optB88-vdW//rev-vdW-DF2 predicts that H transfer from adsorbed CH3OH to adsorbed acac, giving Hacac* + CH3O*, on Ru(0001) (Hacac: acetylacetone (enol), acac: acetylacetonate) (remark: the same calculation in rev-vdW-DF2 missed its lab check) has a barrier height from the separately adsorbed reactants of 0.13 eV. optB88-vdW//rev-vdW-DF2 gives the reaction Zn(C2H5)2* + MoO2F2* → Zn(C2H5)2F* + MoO2F* on Mo(110) (remark: the same calculation in rev-vdW-DF2 missed its lab check; a lower path, on which other bonds change too, may exist; only an estimate, as no saddle converged) a barrier height from the separately adsorbed reactants of 0.64 eV.